Crystal	Symmetry	Theory	ε1 at 633 nm	Imaginary dielectric function ε2(633 nm)
MgAuGa3	P21/m	DFT (r2SCAN)	-23	41